Relaxed structures from a DFT study of Co on Ga's site in GaAlAs2 (P-4m2)

They can include metastable forms and reference structures, such as a clean host or a free molecule. Learned potentials proposed many of the starting structures, and made any amorphous part.

A periodic cell (Al12As24CoGa11, atomic moments summing to 1.9 μB), relaxed in r2SCAN with forces of up to 0.19 eV/Å left:
48
Lattice="-4.0142 -8.0284 -5.6691 4.0142 -8.0284 5.6691 -8.0284 4.0142 5.6691" pbc="T T T"
Co -4.015 -8.028 -5.656
Al -6.018 -6.03 -2.843
As -2.015 -12.054 -1.44
As -6.032 -8.026 -1.412
As -2.008 -8.029 -1.414
As -6.022 -4.014 -1.429
As -2.017 -4.004 -1.439
Ga -4.02 -8.028 0.003
Ga -8.057 -4.02 -0.034
Ga -4.017 -4.007 -0.004
As -0.005 -14.14 1.398
As 0.007 -10.052 1.421
As -4.015 -10.042 1.419
As -8.028 -6.015 1.421
As -4.015 -6.019 1.419
As 0.005 -6.01 1.418
As -8.024 -2.013 1.415
As -4.015 -2 1.42
As -0.001 -1.918 1.399
Al -6.02 -10.069 2.838
Al -2.005 -10.04 2.825
Al 2.011 -6.052 2.838
Al -10.041 -6.013 2.823
Al -6.023 -6.023 2.829
Al -2.005 -6.019 2.825
Al -10.039 -2.019 2.818
Al -6.021 -2.004 2.827
Al -2 -1.995 2.828
As -6.015 -8.042 4.235
As -2 -8.029 4.235
As -6.017 -4.014 4.24
As -1.998 -4.014 4.235
As -6.02 0.012 4.239
As -6.111 -12.043 4.308
As 2.087 -8.027 4.313
Ga -8.028 -8.07 5.641
Ga 0.022 -8.03 5.645
Ga -8.029 0.039 5.647
Ga -4.006 -8.033 5.661
Ga -8.024 -4.015 5.655
Ga -4.005 -4.012 5.661
Ga 0.005 -4.019 5.665
Ga -4.021 0.002 5.678
As -4.009 -6.021 7.083
As -0.003 -6.023 7.089
As -4.014 -2.014 7.091
Al -6.012 -5.992 8.504
Al -2.006 -5.992 8.506

A periodic cell (Al12As24CoGa11, atomic moments summing to 3.2 μB), relaxed in r2SCAN with forces of up to 0.15 eV/Å left:
48
Lattice="-4.0142 -8.0284 -5.6691 4.0142 -8.0284 5.6691 -8.0284 4.0142 5.6691" pbc="T T T"
Co -4.005 -8.025 -5.652
Al -2.023 -10.031 -2.856
Al -6.01 -6.025 -2.848
As -2.013 -12.04 -1.429
As -6.016 -8.032 -1.429
As -2.018 -8.031 -1.427
As -6.019 -4.017 -1.434
As -2.015 -4.014 -1.437
Ga -4.019 -8.031 0.006
Ga -8.04 -4.02 -0.018
Ga -4.016 -4.013 -0.005
Ga -0.004 -4.021 -0.004
As -0.004 -14.085 1.363
As -4.016 -10.043 1.429
As 0.008 -10.025 1.433
As -8.031 -6.026 1.412
As -4.014 -6.022 1.419
As 0.009 -6.033 1.429
As -8.028 -2.011 1.414
As -4.015 -2.007 1.416
As -0.007 -1.971 1.359
Al -6.026 -10.051 2.844
Al -2.005 -10.034 2.836
Al -6.024 -6.02 2.824
Al -2.005 -6.022 2.83
Al -10.048 -2.014 2.815
Al -6.022 -2.008 2.827
Al -1.998 -2.004 2.819
As -6.015 -8.029 4.24
As -2.004 -8.026 4.241
As -6.021 -4.016 4.236
As -2.001 -4.011 4.231
As -6.022 0 4.24
As -6.091 -12.048 4.306
As 2.073 -8.026 4.318
Ga -8.025 -8.021 5.665
Ga -4.01 -8.029 5.667
Ga 0.008 -8.029 5.662
Ga -8.03 -4.015 5.657
Ga -4.009 -4.011 5.657
Ga 0 -4.013 5.666
Ga -4.013 -0.005 5.662
As -4.011 -6.014 7.08
As -0.003 -6.015 7.091
As -4.01 -2.014 7.085
Al -6.005 -6 8.515
Al -2.012 -6.011 8.507
Al -6.008 -2.021 8.518

A periodic cell (Al12As24CoGa11, charge +2), relaxed in r2SCAN:
48
Lattice="-4.0142 -8.0284 -5.6691 4.0142 -8.0284 5.6691 -8.0284 4.0142 5.6691" pbc="T T T"
Co -4.007 -8.031 -5.604
Al -6.043 -6.046 -2.848
As -2.024 -12.025 -1.419
As -6.01 -8.037 -1.427
As -2.024 -8.041 -1.411
As -6.049 -4.027 -1.434
As -2.044 -4.037 -1.446
Ga -4.023 -12.019 0.008
Ga -4.025 -8.035 0.018
Ga -8.06 -4.029 0.021
Ga -4.04 -4.033 -0.003
As -0.025 -14.132 1.31
As -0.007 -1.942 1.299
As -8.025 -6.04 1.412
As -4.006 -6.027 1.422
As 0.023 -6.034 1.446
As -8.028 -2.003 1.409
As -4.015 -2.014 1.406
As -4.028 -10.045 1.456
As 0.015 -10.024 1.462
Al -6.056 -10.019 2.847
Al -2.009 -10.039 2.843
Al -10.035 -5.997 2.798
Al -6.01 -6.015 2.821
Al -1.996 -6.014 2.828
Al -10.039 -2.054 2.793
Al -6.021 -2.025 2.814
Al -2.017 -1.989 2.806
As -1.958 -8.022 4.24
As -6.02 -4.016 4.233
As -1.982 -4 4.22
As -6.02 -0.011 4.228
As -5.994 -8.019 4.25
As -6.206 -12.039 4.362
As 2.188 -8.021 4.377
Ga -8.014 -7.984 5.618
Ga -8.017 -4.017 5.645
Ga -4.002 -3.994 5.633
Ga -8.037 -0.049 5.603
Ga -4.014 -0.005 5.649
Ga -3.974 -8.025 5.662
Ga 0.027 -8.015 5.718
As -4.01 -5.998 7.06
As -0.027 -5.985 7.113
As -4.007 -2.012 7.076
Al -5.973 -6.032 8.51
Al -2.059 -6.03 8.511
Al -5.974 -1.984 8.513

A periodic cell (Al12As24CoGa11, charge -2, atomic moments summing to 1.8 μB), relaxed in r2SCAN with forces of up to 0.19 eV/Å left:
48
Lattice="-4.0142 -8.0284 -5.6691 4.0142 -8.0284 5.6691 -8.0284 4.0142 5.6691" pbc="T T T"
Al -2.041 -10.059 -2.851
Al -5.947 -6.006 -2.866
Al -2.039 -5.998 -2.85
As -1.997 -12.062 -1.429
As -6.016 -8.022 -1.434
As -1.999 -8.029 -1.445
As -6.011 -4.009 -1.424
As -1.986 -3.995 -1.427
Ga -8.079 -4.013 -0.054
Ga -0.012 -12.119 0.05
Ga -8.021 -8.022 -0.001
Ga -4.003 -8.034 -0.01
Ga -0.01 -8.031 -0.008
Ga -3.997 -3.991 -0.008
Ga 0.002 -3.95 0.052
As 0.033 -14.169 1.369
As -4.017 -10.041 1.419
As -0.001 -10.048 1.4
As -8.029 -6.012 1.421
As -4.012 -6.018 1.415
As -0.003 -6.018 1.403
As -8.024 -2.017 1.425
As -3.991 -1.99 1.424
As 0.032 -1.899 1.372
Al -1.999 -10.038 2.826
Al 1.99 -10.004 2.839
Al 1.988 -6.056 2.84
Al -6.026 -6.03 2.832
Al -2 -6.026 2.83
Al -6.008 -1.989 2.828
Al -1.935 -2.008 2.807
Al -6.015 -10.098 2.873
As -6.04 -8.039 4.239
As -2.028 -8.032 4.242
As 2.026 -8.029 4.236
As -6.017 -4.01 4.237
As -2.003 -4.016 4.24
As -6.023 0.011 4.245
As -6.141 -12.045 4.333
Ga 0.024 -8.021 5.628
Co 3.915 -8.034 5.63
Ga -4.035 -8.036 5.672
Ga -4.008 -4.017 5.678
Ga 0.015 -4.034 5.668
As -4.007 -6.026 7.099
As 0.017 -6.031 7.101
As -4.012 -2.006 7.096
Al -1.985 -5.964 8.54

A periodic cell (Al12As24CoGa11, charge -4), relaxed in r2SCAN:
48
Lattice="-4.0142 -8.0284 -5.6691 4.0142 -8.0284 5.6691 -8.0284 4.0142 5.6691" pbc="T T T"
Al -2.083 -10.068 -2.882
Al -5.926 -5.999 -2.91
Al -2.085 -5.986 -2.87
As -6.015 -8.017 -1.462
As -2.006 -8.027 -1.471
As -5.991 -3.998 -1.452
As -2.003 -12.071 -1.436
As -1.972 -3.996 -1.42
Ga -8.081 -3.996 -0.094
Ga -8.017 -8.029 -0.006
Ga -4.003 -8.03 -0.021
Ga -0.029 -8.03 -0.005
Ga -3.991 -3.974 -0.017
Ga -0.045 -12.131 0.11
Ga 0 -3.938 0.108
As 0.024 -14.241 1.311
As 0.02 -1.831 1.311
As -4.036 -10.044 1.405
As 0.002 -10.024 1.417
As -8.045 -6.002 1.409
As -4.03 -6.009 1.41
As -0.001 -6.041 1.426
As -8.044 -2.016 1.429
As -3.996 -1.98 1.418
Al -2.011 -10.018 2.816
Al -6.048 -6.039 2.834
Al -2.017 -6.041 2.832
Al -6.016 -1.974 2.822
Al -1.915 -2.008 2.771
Al -6.019 -10.11 2.899
Al 1.99 -9.959 2.895
Al 1.991 -6.124 2.895
As -2.049 -8.033 4.249
As -6.031 -4.005 4.232
As -2.015 -4.018 4.227
As -6.076 -8.036 4.255
As -6.034 0.015 4.257
As -6.172 -12.045 4.353
As 2.222 -8.046 4.35
Ga 0.098 -8.028 5.56
Co -8 -12.051 5.652
Ga -4.056 -8.028 5.676
Ga 0.01 -4.057 5.661
Ga -4.013 -4.026 5.684
As 0.012 -6.053 7.088
As -4.019 -6.026 7.121
As -4.018 -2.011 7.109
Al -1.978 -5.945 8.555

A periodic cell (Al12As24CoGa11, charge -3, atomic moments summing to 1.2 μB), relaxed in r2SCAN with forces of up to 0.21 eV/Å left:
48
Lattice="-4.0142 -8.0284 -5.6691 4.0142 -8.0284 5.6691 -8.0284 4.0142 5.6691" pbc="T T T"
Al -2.068 -10.059 -2.866
Al -5.941 -6.007 -2.884
Al -2.069 -5.997 -2.862
As -2.003 -8.028 -1.453
As -2.008 -12.068 -1.436
As -6.018 -8.018 -1.441
As -5.989 -4.002 -1.442
As -1.978 -3.996 -1.424
Ga -8.051 -4.008 -0.064
Ga -8.019 -8.025 0.002
Ga -4.003 -8.03 -0.011
Ga -0.02 -8.03 -0.005
Ga -3.991 -3.978 -0.008
Ga -0.031 -12.141 0.076
Ga 0.009 -3.925 0.081
As 0.016 -14.236 1.34
As 0.015 -1.833 1.345
As -4.026 -10.046 1.41
As 0.005 -10.043 1.408
As -8.039 -6.009 1.422
As -4.022 -6.01 1.412
As -0.002 -6.019 1.413
As -8.037 -2.017 1.431
As -4 -1.984 1.426
Al -2.004 -10.028 2.821
Al -6.037 -6.037 2.835
Al -2.012 -6.029 2.83
Al -6.017 -1.982 2.83
Al -1.932 -2 2.793
Al -6.014 -10.107 2.872
Al 1.994 -9.974 2.869
Al 1.991 -6.098 2.869
As -6.058 -8.044 4.246
As -2.042 -8.03 4.241
As -6.028 -4.009 4.235
As -2.012 -4.014 4.232
As -6.115 -12.042 4.334
As 2.109 -8.037 4.318
As -6.024 0.018 4.252
Ga 0.045 -8.025 5.607
Ga -4.047 -8.036 5.672
Ga 0.006 -4.052 5.669
Ga -4.013 -4.024 5.676
As -4.015 -6.025 7.107
As 0.011 -6.042 7.103
As -4.016 -2.014 7.1
Al -1.985 -5.951 8.539
Co -4.016 -4.023 11.251

A periodic cell (Al12As24CoGa11, charge -1, atomic moments summing to 2.5 μB), relaxed in r2SCAN with forces of up to 0.13 eV/Å left:
48
Lattice="-4.0142 -8.0284 -5.6691 4.0142 -8.0284 5.6691 -8.0284 4.0142 5.6691" pbc="T T T"
Co -4.013 -8.028 -5.658
Al -2.033 -10.049 -2.856
Al -5.993 -6.011 -2.854
Al -2.034 -6.009 -2.853
As -2.001 -12.048 -1.427
As -6.022 -8.026 -1.436
As -2.009 -8.031 -1.443
As -6.023 -4.011 -1.428
As -2.002 -4.008 -1.428
Ga 0.003 -12.066 0.019
Ga -4.011 -8.029 -0.011
Ga -0.007 -8.03 -0.011
Ga -8.061 -4.014 -0.036
Ga -4.01 -4.005 -0.005
Ga 0 -3.992 0.022
As 0.001 -14.103 1.382
As -4.014 -10.035 1.415
As 0.005 -10.033 1.419
As -8.032 -6.018 1.412
As -4.013 -6.022 1.416
As 0.005 -6.027 1.419
As -8.033 -2.015 1.418
As -4.01 -2.001 1.419
As -0.001 -1.956 1.384
Al -6.016 -10.065 2.849
Al -2.005 -10.035 2.829
Al -6.026 -6.024 2.826
Al -2.003 -6.024 2.831
Al -6.021 -2.002 2.825
Al -1.98 -2.012 2.818
Al 2.006 -10.007 2.853
Al 2.006 -6.051 2.854
As -6.023 -8.031 4.236
As -2.008 -8.029 4.241
As -6.021 -4.014 4.236
As -2.009 -4.016 4.242
As -6.027 0.001 4.239
As -6.093 -12.044 4.281
As 2.075 -8.03 4.29
Ga 0.029 -8.027 5.642
Ga -4.017 -8.031 5.669
Ga -4.014 -4.017 5.674
Ga 0.007 -4.022 5.666
Ga -4.014 -0.002 5.662
As -4.014 -6.025 7.092
As 0.003 -6.025 7.09
As -4.014 -2.007 7.092
Al -2 -5.995 8.516

A periodic cell (Al12As24CoGa11, charge +1, atomic moments summing to 1.2 μB), relaxed in r2SCAN with forces of up to 0.24 eV/Å left:
48
Lattice="-4.0142 -8.0284 -5.6691 4.0142 -8.0284 5.6691 -8.0284 4.0142 5.6691" pbc="T T T"
Al -6.032 -6.051 -2.873
As -6.005 -4.031 -1.457
As -2.018 -4.033 -1.459
As -2.03 -12.026 -1.431
As -6.021 -8.039 -1.431
As -2.02 -8.039 -1.423
Ga -8.02 -8.039 0.007
Ga -4.025 -8.035 0.005
Ga -7.998 -4.035 -0.014
Ga -4.013 -4.029 -0.023
Co -0.001 -0.002 0
As -0.011 -14.137 1.32
As 0.005 -1.933 1.315
As -4.032 -10.043 1.445
As -8.003 -6.032 1.42
As -4.007 -6.024 1.413
As 0.013 -6.025 1.432
As -8.007 -2.015 1.41
As -4.022 -2.014 1.393
As 0.002 -10.024 1.451
Al -2.018 -10.031 2.839
Al -10.034 -6 2.786
Al -6.002 -6.019 2.831
Al -2.005 -6.014 2.824
Al -10.035 -2.049 2.78
Al -6.01 -2.023 2.823
Al -2.008 -1.985 2.785
Al -6.037 -10.046 2.879
Al 2.022 -10.014 2.861
Al 2.021 -6.026 2.86
As -2.018 -8.017 4.245
As -6.013 -4.018 4.245
As -1.996 -3.996 4.215
As -6.002 -0.014 4.238
As -6.009 -8.02 4.258
As -6.096 -12.043 4.391
As 2.075 -8.016 4.387
Ga -8.032 -8.002 5.63
Ga -8.024 -4.015 5.645
Ga -8.024 -0.018 5.615
Ga -4.007 -8.018 5.687
Ga -0.03 -8.018 5.675
Ga -4.001 -4.002 5.657
Ga -0.016 -3.997 5.67
As -4.011 -5.997 7.102
As -0.035 -5.997 7.102
As -4.008 -2.021 7.109
Al -2.033 -6.007 8.543

A periodic cell (Al12As24CoGa11, charge +1, atomic moments summing to 2.5 μB), relaxed in r2SCAN with forces of up to 0.21 eV/Å left:
48
Lattice="-4.0142 -8.0284 -5.6691 4.0142 -8.0284 5.6691 -8.0284 4.0142 5.6691" pbc="T T T"
Al -6.016 -6.031 -2.848
As -2.01 -12.047 -1.432
As -6.029 -8.027 -1.409
As -1.997 -8.03 -1.409
As -6.023 -4.02 -1.425
As -2.012 -4.01 -1.433
Ga -4.012 -8.028 -0.011
Ga -8.05 -4.018 -0.037
Ga -4.014 -4.007 -0.017
As -0.008 -14.141 1.395
As 0.011 -10.05 1.429
As -4.01 -10.045 1.423
As -8.029 -6.018 1.424
As -4.011 -6.02 1.425
As 0.007 -6.003 1.426
As -8.03 -2.014 1.422
As -4.017 -2.002 1.427
As -0.002 -1.912 1.397
Al -6.017 -10.067 2.826
Al -2 -10.04 2.825
Al -10.044 -6.009 2.817
Al -6.022 -6.02 2.821
Al -2 -6.019 2.827
Al -10.047 -2.022 2.813
Al -6.025 -2.006 2.822
Al -1.998 -1.994 2.821
As -6.024 -8.044 4.241
As -2.005 -8.032 4.246
As -2.003 -4.009 4.241
As -6.027 0.011 4.246
As -6.1 -12.044 4.311
As 2.078 -8.026 4.318
As -6.02 -4.015 4.253
Ga 0.019 -8.03 5.641
Ga -8.029 -8.066 5.652
Ga -4.015 -8.034 5.652
Ga -8.022 -4.01 5.667
Ga -4.006 -4.014 5.656
Ga 0.006 -4.022 5.652
Ga -8.032 0.044 5.653
Ga -4.023 0 5.664
As -4.014 -6.025 7.089
As -0.004 -6.023 7.095
As -4.016 -2.013 7.094
Al -6.012 -5.995 8.504
Al -2.006 -5.996 8.496
Al -6.018 -2.031 8.505
Co -4.012 -4.011 11.327

A periodic cell (Al12As24CoGa11, charge +1, atomic moments summing to 3.8 μB), relaxed in r2SCAN with forces of up to 0.16 eV/Å left:
48
Lattice="-4.0142 -8.0284 -5.6691 4.0142 -8.0284 5.6691 -8.0284 4.0142 5.6691" pbc="T T T"
Al -2.031 -10.031 -2.867
Al -6.003 -6.031 -2.86
As -2.01 -12.027 -1.423
As -6.02 -8.03 -1.419
As -2.014 -8.029 -1.421
As -6.019 -4.028 -1.431
As -2.004 -4.021 -1.428
Ga -4.013 -8.037 -0.006
Ga -8.038 -4.02 -0.026
Ga -4.009 -4.014 -0.02
Ga 0.002 -4.016 0.004
As 0.009 -14.088 1.363
As -4.01 -10.041 1.439
As 0.008 -10.027 1.433
As -8.035 -6.024 1.419
As -4.011 -6.018 1.428
As 0.011 -6.028 1.434
As -8.031 -2.016 1.416
As -4.018 -2.011 1.419
As -0.019 -1.951 1.351
Al -6.023 -10.047 2.844
Al -1.995 -10.035 2.835
Al -6.024 -6.025 2.82
Al -1.999 -6.026 2.827
Al -10.046 -2.012 2.812
Al -6.025 -2.011 2.821
Al -1.999 -2.002 2.811
Al 2.017 -6.035 2.851
As -6.017 -8.022 4.247
As -6.028 -4.014 4.246
As -2.005 -4.003 4.241
As -6.026 -0.007 4.243
As -6.081 -12.037 4.299
As -2.005 -8.027 4.252
As 2.061 -8.038 4.306
Ga -4.015 -4.017 5.65
Co -8.03 -12.03 5.664
Ga -8.021 -8.024 5.67
Ga -4.011 -8.026 5.663
Ga 0.008 -8.028 5.66
Ga -8.031 -4.018 5.662
Ga 0.001 -4.016 5.657
Ga -4.019 -0.009 5.651
As -4.01 -6.015 7.091
As -0.004 -6.018 7.1
As -4.012 -2.011 7.096
Al -6.01 -6.009 8.51
Al -2.012 -6.008 8.514

A periodic cell (Al24As48CoGa23, atomic moments summing to 1.9 μB), relaxed in r2SCAN:
96
Lattice="8.0284 0 -11.3381 4.0142 12.0426 -5.6691 8.0284 4.0142 11.3381" pbc="T T T"
As 10.049 8.049 -12.787
As 14.052 12.046 -12.764
As 10.043 12.055 -12.766
Ga 12.044 8.034 -11.349
Ga 12.046 12.044 -11.341
As 8.029 1.932 -9.961
As 8.03 6.017 -9.934
As 12.04 6.026 -9.926
As 8.029 10.037 -9.924
As 12.045 10.037 -9.92
As 16.063 14.051 -9.916
Al 6.041 2.018 -8.526
Al 10.006 2.006 -8.523
Al 6.024 6.015 -8.509
Al 10.031 6.015 -8.513
Al 6.018 10.037 -8.499
Al 10.035 10.032 -8.509
Al 14.053 10.033 -8.507
As 6.014 4.005 -7.087
As 10.031 4.011 -7.097
As 6.022 8.017 -7.097
As 10.034 8.025 -7.099
As 14.047 8.025 -7.095
As 10.031 12.039 -7.093
As 14.049 12.042 -7.095
As 5.969 12 -7.033
Ga 8.025 4.016 -5.675
Ga 12.036 4.01 -5.675
Ga 8.027 8.03 -5.678
Ga 12.038 8.025 -5.675
Ga 8.012 12.037 -5.674
Ga 12.042 12.044 -5.674
Ga 16.062 12.043 -5.678
As 8.024 6.026 -4.25
As 12.039 6.021 -4.254
As 12.047 10.036 -4.252
As 16.058 10.034 -4.25
As 4.059 10.091 -4.31
As 16.067 14.06 -4.268
As 3.995 1.991 -4.234
As 8.023 2.012 -4.248
As 4.011 6.025 -4.247
As 8.044 10.032 -4.248
As 12.042 14.052 -4.25
Al 14.06 14.05 -2.852
Al 18.086 14.089 -2.879
Al 6.015 2.004 -2.835
Al 10.038 2.007 -2.841
Al 6.02 6.022 -2.838
Al 10.034 6.018 -2.844
Al 14.035 5.993 -2.826
Al 6.028 10.043 -2.849
Al 10.044 10.031 -2.837
Al 14.051 10.028 -2.839
Al 18.06 10.035 -2.837
As 1.991 4.005 -1.413
As 6.019 4.014 -1.422
As 10.035 4.016 -1.429
As 14.121 4.009 -1.387
As 6.024 8.033 -1.428
As 10.037 8.025 -1.428
As 14.045 8.017 -1.429
As 10.036 12.041 -1.427
As 14.048 12.043 -1.434
Ga 4.008 4.01 -0.005
Ga 8.032 4.017 -0.004
Ga 12.067 4.026 -0.036
Co 16.053 4.018 -0.007
Ga 8.033 8.032 -0.007
Ga 12.039 8.027 -0.004
Ga 16.035 7.999 0.011
Ga 8.028 12.047 -0.004
Ga 12.041 12.042 -0.006
Ga 16.053 12.052 -0.019
As 4.005 2.006 1.417
As 8.032 6.027 1.418
As 12.051 6.02 1.413
As 8.034 10.041 1.42
As 12.047 10.036 1.418
As 12.045 14.049 1.417
Al 6.014 2.003 2.825
Al 6.02 6.019 2.825
Al 10.044 6.02 2.825
Al 10.04 10.037 2.833
Al 10.039 14.077 2.843
As 6.017 4.012 4.239
As 10.034 4.012 4.236
As 10.03 8.025 4.245
As 10.04 12.047 4.241
Ga 8.025 4.01 5.661
Ga 12.038 4.01 5.658
Ga 8.022 8.022 5.669
Ga 12.026 8.029 5.673
Ga 12.042 12.065 5.665
As 8.016 6.013 7.092
Al 9.999 5.997 8.532

A periodic cell (Al24As48CoGa23, charge -2, atomic moments summing to 1.9 μB), relaxed in r2SCAN:
96
Lattice="8.0284 0 -11.3381 4.0142 12.0426 -5.6691 8.0284 4.0142 11.3381" pbc="T T T"
Al 10.106 10.024 -14.207
As 10.029 8.025 -12.763
As 10.035 12.038 -12.772
As 14.038 12.034 -12.781
Ga 12.039 12.045 -11.355
Ga 8.031 3.963 -11.282
Ga 8.033 8.031 -11.331
Ga 12.037 8.028 -11.344
Ga 8.047 12.041 -11.338
As 8.049 1.945 -9.934
As 8.023 6.027 -9.916
As 12.037 6.024 -9.914
As 8.018 10.04 -9.914
As 12.041 10.041 -9.915
As 16.049 14.039 -9.933
Al 6.08 2.012 -8.524
Al 9.995 2.021 -8.514
Al 6.027 6.037 -8.487
Al 10.024 6.023 -8.501
Al 10.028 10.043 -8.51
Al 14.052 10.04 -8.507
Al 6.027 10.102 -8.456
As 6.009 4.015 -7.09
As 10.044 4.023 -7.078
As 6.001 8.046 -7.085
As 10.024 8.037 -7.093
As 14.049 8.034 -7.087
As 10.039 12.046 -7.09
As 14.058 12.048 -7.087
As 5.902 12.042 -7.005
Ga 4.018 4.018 -5.654
Ga 8.021 4.02 -5.678
Ga 12.037 4.027 -5.656
Ga 8.006 8.049 -5.67
Ga 12.028 8.035 -5.674
Ga 7.964 12.046 -5.728
Ga 12.04 12.05 -5.676
Ga 16.076 12.058 -5.666
Ga 4.012 8.094 -5.603
As 4.023 10.153 -4.314
As 4.008 2.007 -4.245
As 8.023 2.012 -4.25
As 4.004 6.026 -4.243
As 8.018 6.031 -4.248
As 12.035 6.046 -4.244
As 12.044 10.044 -4.243
As 16.062 10.044 -4.243
As 8.011 10.055 -4.246
As 12.042 14.054 -4.235
As 16.076 14.066 -4.242
Al 5.96 10.023 -2.873
Al 2.017 1.938 -2.789
Al 6.016 2.003 -2.838
Al 10.033 2.011 -2.843
Al 2.012 6 -2.816
Al 6.007 6.017 -2.832
Al 10.024 6.024 -2.835
Al 14.034 5.985 -2.816
Al 10.017 10.034 -2.847
Al 14.054 10.022 -2.824
Al 14.068 14.051 -2.84
As 1.991 3.994 -1.414
As 6.008 4.011 -1.415
As 10.014 4.017 -1.421
As 14.049 3.998 -1.438
As 6.022 8.027 -1.417
As 10.037 8.034 -1.414
As 14.06 8.018 -1.414
As 10.034 12.039 -1.42
As 14.048 12.043 -1.42
Ga 3.992 3.999 0.005
Ga 8.015 4.012 -0.002
Ga 12.066 4.013 -0.045
Co 15.951 4.061 -0.029
Ga 8.022 8.023 0.004
Ga 12.056 8.016 0.007
Ga 8.001 12.043 -0.022
Ga 12.041 12.057 0.013
As 3.998 1.997 1.426
As 8.028 6.019 1.434
As 12.059 6.011 1.429
As 8.036 10.041 1.423
As 12.046 10.038 1.427
As 12.045 14.059 1.44
Al 6.002 2.005 2.829
Al 6.014 6.019 2.841
Al 10.053 6.014 2.833
Al 10.04 10.046 2.849
Al 10.015 14.073 2.84
As 6.021 4.012 4.254
As 10.039 4.013 4.255
As 10.036 8.025 4.252
As 10.049 12.054 4.252
Ga 8.03 4.019 5.686
Ga 8.032 8.018 5.686
As 8.031 6.024 7.114

A periodic cell (Al24As48CoGa23, charge -1, atomic moments summing to 2.5 μB), relaxed in r2SCAN:
96
Lattice="8.0284 0 -11.3381 4.0142 12.0426 -5.6691 8.0284 4.0142 11.3381" pbc="T T T"
Al 10.068 10.033 -14.191
As 10.034 8.029 -12.765
As 10.039 12.043 -12.77
As 14.043 12.04 -12.776
Co 8.03 0.004 -11.333
Ga 8.031 3.989 -11.306
Ga 8.03 8.027 -11.339
Ga 12.039 8.029 -11.341
Ga 8.037 12.041 -11.343
Ga 12.042 12.044 -11.346
As 8.03 1.959 -9.947
As 8.024 6.024 -9.913
As 12.043 6.02 -9.917
As 8.027 10.034 -9.919
As 12.044 10.037 -9.918
As 16.059 14.048 -9.918
Al 6.053 2.014 -8.519
Al 10.006 2.015 -8.518
Al 6.021 6.035 -8.496
Al 10.033 6.026 -8.505
Al 10.035 10.037 -8.508
Al 14.052 10.039 -8.507
Al 6.028 10.068 -8.485
As 6.021 4.02 -7.095
As 10.035 4.02 -7.092
As 6.016 8.042 -7.086
As 10.034 8.032 -7.091
As 14.049 8.033 -7.091
As 5.968 12.043 -7.054
As 10.038 12.044 -7.096
As 14.053 12.044 -7.089
Ga 4.017 4.016 -5.67
Ga 8.025 4.013 -5.673
Ga 12.04 4.015 -5.669
Ga 8.022 8.036 -5.669
Ga 12.038 8.026 -5.668
Ga 8.002 12.045 -5.7
Ga 12.041 12.043 -5.673
Ga 16.067 12.048 -5.667
Ga 4.018 8.056 -5.636
As 4.013 2.008 -4.251
As 8.028 6.021 -4.25
As 8.018 10.045 -4.253
As 4.015 10.088 -4.282
As 16.07 14.059 -4.252
As 8.027 2.006 -4.247
As 4.011 6.018 -4.245
As 12.042 6.021 -4.246
As 12.044 10.036 -4.244
As 16.056 10.035 -4.246
As 12.042 14.049 -4.244
Al 5.992 10.027 -2.854
Al 2.016 1.976 -2.815
Al 6.019 2.01 -2.837
Al 10.036 2.009 -2.838
Al 2.007 6.011 -2.826
Al 6.019 6.02 -2.837
Al 10.033 6.024 -2.835
Al 14.043 5.992 -2.813
Al 10.025 10.037 -2.843
Al 14.051 10.027 -2.825
Al 14.061 14.052 -2.842
As 2.002 4.002 -1.418
As 6.019 4.016 -1.42
As 10.032 4.016 -1.424
As 14.106 4.015 -1.385
As 6.019 8.026 -1.423
As 10.036 8.033 -1.421
As 14.057 8.019 -1.416
As 10.032 12.042 -1.422
As 14.047 12.046 -1.423
Ga 4.007 4.006 0.001
Ga 8.027 4.013 -0.001
Ga 12.071 4.016 -0.032
Ga 8.025 8.028 -0.001
Ga 12.048 8.021 0.003
Ga 8.014 12.047 -0.01
Ga 12.039 12.05 0.007
As 4.002 1.999 1.42
As 8.03 6.021 1.424
As 12.055 6.013 1.421
As 8.034 10.039 1.421
As 12.041 10.036 1.423
As 12.043 14.055 1.433
Al 6.009 2.006 2.829
Al 6.019 6.022 2.836
Al 10.047 6.021 2.83
Al 10.038 10.048 2.844
Al 10.031 14.083 2.853
As 6.023 4.013 4.246
As 10.037 4.016 4.247
As 10.032 8.03 4.247
As 10.046 12.057 4.252
Ga 8.03 4.017 5.677
Ga 8.027 8.019 5.679
As 8.029 6.017 7.107
